Compound; System; Theory; Remark; Shortest lattice parameter of the pseudocubic cell [Å]; Intermediate pseudo-cubic cell parameter [Å]; Longest pseudocubic lattice constant [Å]
Hf0.5Zr0.5O2 in the tetragonal P42/nmc structure with Ba replacing 6.25% of the cations, charge-balanced by vacancies on 3.12% of the O sites; coherent with the (001) plane of the polar phase at -2% biaxial strain, in its own most stable orientation, one SQS supercell (Hf15Zr15Ba2O62); DFT (PBEsol); "not checked against measurements; the tetragonal cell is distorted, and is tetragonal only on average"; 4.932; 5.180; 5.239
tetragonal (P42/nmc) ZrO2 with Mg on 3.12% of the cation sites and compensating vacancies on 1.56% of the O sites; clamped to the polar phase's (001) plane at -3% biaxial strain, in its own lowest orientation, one quasi-random Zr31MgO63 cell; r2SCAN+rVV10; not checked against measurements; 4.907; 5.103; 5.227
Hf0.5Zr0.5O2 in the monoclinic P21/c phase, V substituting on 12.5% of cation sites and N on 6.25% of anion sites; zero pressure, one Hf14Zr14V4O60N4 SQS; HSE06 hybrid DFT; not checked against measurements; 5.114; 5.128; 5.343
antipolar orthorhombic Pbca Hf0.5Zr0.5O2 with an aluminum cation fraction of 6.25% and a compensating oxygen-vacancy concentration of 1.56% of O sites; coherent with the (111) plane of the polar phase at -1% biaxial strain, in its own most stable orientation, one SQS supercell (Hf15Zr15Al2O63); r2SCAN meta-GGA; not checked against measurements; 4.993; 5.045; 5.212